Q: What does HSE06 hybrid DFT give for the Ga self-interstitial in IGZO (No. 10) (cation-ordered structure, total magnetic moment 1 μB for q = +2 and 0 μB for q = +1, metastable configuration at q = +2) (remark: one charge is never the lowest (negative U); the same atoms are lower as another defect; such values missed their lab check)?
A: The lattice relaxation energy in charge state +2, starting from the relaxed structure of charge state +1 is 0.87 eV, the mean number of phonons emitted (Huang–Rhys factor) on relaxing in charge state +2 from the charge +1 geometry is 18, the ħΩ (charge +2, +2/+1 configuration coordinate) is 43 meV, the lattice relaxation energy in charge state +1, starting from the relaxed structure of charge state +2 is 0.64 eV, the mean number of phonons emitted (Huang–Rhys factor) on relaxing in charge state +1 from the charge +2 geometry is 13 and the ħΩ (charge +1, +2/+1 configuration coordinate) is 40 meV.

Task: estimate the transition-state theory on rev-vdW-DF2//r2SCAN+rVV10 result for the reaction SiMe3(NHSiMe3) → hmds* + H* (by N-H scission, opening one of the surface's Si-O bonds; SiMe3(NHSiMe3) = hexamethyldisilazane) on amorphous SiO₂ with 4.1 OH/nm² (1.45 nm² supercell, gas pressure 10 Pa) (remark: this method missed its lab check on sticking probabilities; one patch of a glass that a learned potential made; the adsorbed and transition states count from slightly different forms of the surface; the slab has a lower form; with estimated vibrations).
Answer: log10 of the forward rate constant from the adsorbed state (s⁻¹) at 250 °C -0.9